Simulation summary

trigonal ZnCd<sub>5</sub>S<sub>5</sub>Te (P3m1) by DFT-PBEsol => volume per atom 25 Å3/atom
orthorhombic Co<sub>3</sub>Sr<sub>2</sub>O<sub>3</sub>S<sub>2</sub> (Pbam) by DFT-r2SCAN (remark: not the ground state) => density of electronic states g(E) within roughly 0.4 eV on either side of the Fermi level 0.379 states/eV per atom, near-E<sub>F</sub> spin polarization -32.29 %, highest spin moment of any atom 2.323 Bohr magnetons
orthorhombic ZrRuCoSi<sub>2</sub> (F222) by DFT-HSE06 => computed VBM–CBM gap 0.0 eV
HgZn4Se2Te3 (R3m) by DFT-r2SCAN => E<sub>form</sub> -0.5 eV/atom
tetragonal Al<sub>8</sub>Mo (I4/mmm) by LDA+SOC => density of electronic states g(E) within roughly 0.2 eV on either side of the Fermi level 0.488 states/eV per atom
Ga4B2P5Sb (P3m1) by DFT-HSE06 => computed VBM–CBM gap 0.0 eV
AuAsS (Pca21), -1.5% biaxial strain in the (001) plane by rev-vdW-DF2 => volume per atom 21 Å3/atom
trigonal Ni<sub>3</sub>Co<sub>4</sub>Ag (P3m1) by DFT-PBEsol => polycrystalline shear wave velocity 2.987 km s⁻¹, elastic Debye temperature θ<sub>D</sub> 444.6 K